First-principles data

Task: estimate the GGA-PBEsol result for a neutral As vacancy (next to 4 Ga) in Ga2AlAs3 in P3m1 (24-atom cell) (remark: doubtful: the moment doesn't fit the electron count, so bands are partly filled on this k-mesh).
Answer: net spin moment of the cell 0.776 μB and largest spin moment on one atom 0.059 μB

Q: What does GGA-PBEsol give for P substituting for Te (site 1 of 3) in WMoSeTe3 in P3m1 (1 in 12) (remark: doubtful: the moment doesn't fit the electron count, so bands are partly filled on this k-mesh)?
A: The net spin moment of the cell is 0.676 μB and the largest spin moment on one atom is 0.190 μB.

Q: What does LDA give for a neutral Si vacancy (VSi) in willemite-II Si3N4 (28-atom cell)?
A: The net spin moment of the cell is 4 μB and the largest spin moment on one atom is 0.420 μB.

Task: estimate the GGA-PBEsol result for a neutral Sn vacancy in SnGeO4 in Cmmm (24-atom cell) (remark: doubtful).
Answer: net spin moment of the cell 3.969 μB

Q: What does HSE03 give for O substituting for P (next to 2 Al and 2 Ga) in Ga3Al5P8 in P3m1 (1 in 16) (remark: doubtful)?
A: The net spin moment of the cell is 0.500 μB and the largest spin moment on one atom is 0.084 μB.

Task: estimate the GGA-PBE result for a neutral Sc vacancy (VSc) in Al2 N3 Sc1 in P3m1 (24-atom cell).
Answer: net spin moment of the cell 3 μB and largest spin moment on one atom 0.505 μB

Q: What does GGA-PBEsol give for Sb substituting for Si (site 1 of 2) in LaSi2TaO8 in I-4m2 (16.7% Sb) (remark: doubtful)?
A: The net spin moment of the cell is 0.111 μB and the largest spin moment on one atom is 0.014 μB.

Q: What does GGA-PBEsol give for a neutral Al vacancy (VAl) in Al3 Cd1 Ga1 O8 Zn1 in R3m (28-atom cell)?
A: The net spin moment of the cell is 3 μB and the largest spin moment on one atom is 0.471 μB.

Task: estimate the r²SCAN result for a Cl substitutional on O (ClO) (site 6 of 6) in Ba2 O9 Sr1 Ti3 in P4mm (11.1% Cl) (remark: doubtful).
Answer: net spin moment of the cell 0.944 μB and largest spin moment on one atom 0.350 μB

Task: estimate the PBE+D3(BJ) result for a neutral Ge vacancy (VGe) (site 3 of 5) in Ge5 N8 Si1 in Pm (28-atom cell).
Answer: net spin moment of the cell 4.001 μB and largest spin moment on one atom 0.673 μB

Q: What does GGA-PBE give for Pb substituting for Ga (site 2 of 3) in Ga3AlO6 in Cm (1 in 9) (remark: doubtful)?
A: The net spin moment of the cell is 0.926 μB.

Q: What does GGA-PBE give for a neutral K vacancy (VK) in F6 K2 Ti1 in P-3 (27-atom cell)?
A: The net spin moment of the cell is 1 μB and the largest spin moment on one atom is 0.069 μB.